DFT results

HSE06+D3 run on C7H5P in #7 finished: calculated band gap = 3.8 eV